DFT results

- SrGe2O5 (Cmce), at 600 K: r2SCAN lattice thermal conductivity κL in the a direction 2.7 W/(m·K), b-direction phonon thermal conductivity kph 1.7 W/(m·K), lattice thermal conductivity κl in the c direction 1.2 W/(m·K)
- monoclinic strontium aluminosilicate (C2/c), at 600 K: r2SCAN median heat-carrier MFP 0.68 nm, median phonon group velocity (heat-carrying modes) 1.9 km/s, κ-weighted median phonon relaxation time 0.40 ps
- Ag2MnAlTe4 (I-4): r2SCAN+rVV10 highest phonon frequency ω_max 302 1/cm, average phonon frequency 127 1/cm, Debye temperature ΘD based on the mean phonon frequency ⟨ω⟩ 243 K, largest phonon DOS gap 84 1/cm, ZPE 23.5 meV atom⁻¹, isochoric specific heat capacity (298 K) 0.237 kJ/(kg K)
- KBa4Sb3O (I4/mcm), at 600 K: r2SCAN+rVV10 cubic anharmonic force as a percentage of the harmonic force at classical thermal displacements 30, four-phonon share of heat-carrying phonon scattering in per cent 21, off-diagonal contribution to lattice thermal conductivity in percent 20
- BaCuScS3 (Cmcm): r2SCAN rate of change of band-gap energy with temperature at 300 K -0.22 meV/K, zero-point renormalisation (ZPR) of Eg -108 meV, band-gap renormalisation ΔEg at T = 300 K -146 meV, ΔEg (0 K → 300 K) -38 meV, isotropic average of the electronic dielectric tensor 6.90
- Zr2TiPd4Sb4 (I-42m): r2SCAN with spin–orbit coupling (remark: The undoped crystal's own electrons and holes change the coefficient by 10 μV/K or more up to 10¹⁸ per cm³ at 600 K and up to 10¹⁹ at 900 K, and the second set's often at heavier doping and lower temperature too. Those values hang on the gap, and on giving electrons and holes the same relaxation time. HSE06 gives these bands a gap of 0.79 eV) intrinsic electrical conductivity in the a direction divided by the relaxation time at 300 K 1.3e-05 ×10¹⁸ per Ω m s, intrinsic electrical conductivity in the a direction divided by the relaxation time at 600 K 0.022 ×10¹⁸ per Ω m s, intrinsic electrical conductivity in the a direction divided by the relaxation time at 900 K 0.34 ×10¹⁸ per Ω m s, c-axis electrical conductivity per relaxation time σ/τ of the undoped material at 300 K 5.5e-06 ×10¹⁸ per Ω m s, c-axis electrical conductivity per relaxation time σ/τ of the undoped material at 600 K 0.0098 ×10¹⁸ per Ω m s, c-axis electrical conductivity per relaxation time σ/τ of the undoped material at 900 K 0.17 ×10¹⁸ per Ω m s
- GeSeS (P21/c), holes: r2SCAN with spin–orbit coupling maximum PF/τ at 300 K 26 ×10¹⁰ W/(m K² s), maximum PF/τ at 600 K 41 ×10¹⁰ W/(m K² s), maximum PF/τ at 900 K 43 ×10¹⁰ W/(m K² s)
- zinc orthoborate (P-1), electron carriers: HSE06 with spin–orbit coupling Seebeck coefficient at 300 K and a carrier concentration of 1e+18 cm⁻³ -394 μV/K, Seebeck coefficient at 300 K and a carrier concentration of 1e+19 cm⁻³ -204 μV/K, Seebeck coefficient at 300 K and a carrier concentration of 1e+20 cm⁻³ -63 μV/K
- CaFe3Si4O12 (C2): r2SCAN+U and HSE06 (remark: has imaginary modes) electronic dielectric constant 3.09, refractive index 1.76, linear birefringence 0.036, R (below Eg) 0.075, electronic polarisability 21.9 Å³ per formula unit, largest ωLO among the polar modes 1110 1/cm
- CrWO4 (Cmmm): r2SCAN+U mean αL (200 K) 2.4 ×10⁻⁶ K⁻¹, mean αL (300 K) 3.6 ×10⁻⁶ K⁻¹, mean αL (400 K) 4.4 ×10⁻⁶ K⁻¹, mean αL (500 K) 4.8 ×10⁻⁶ K⁻¹, mean αL (700 K) 5.2 ×10⁻⁶ K⁻¹, mean αL (1000 K) 5.5 ×10⁻⁶ K⁻¹
- ferroelectric lead bismuth niobate: r2SCAN single-crystal elastic constant C11 110 GPa, single-crystal elastic constant C12 54.1 GPa, single-crystal elastic constant C13 31.1 GPa, single-crystal elastic constant C22 178 GPa, single-crystal elastic constant C23 12.0 GPa, single-crystal elastic constant C33 126 GPa
- MgIn4SnS8 (R3m): r2SCAN rms vibrational amplitude of magnesium in the c direction at 298 K 0.118 Å, u_rms,⊥c(Mg, 298 K) 0.108 Å, rms vibrational amplitude of indium in the c direction at 298 K 0.129 Å, u_rms,⊥c(In, 298 K) 0.107 Å, rms vibrational amplitude of tin in the c direction at 298 K 0.105 Å, u_rms,⊥c(Sn, 298 K) 0.133 Å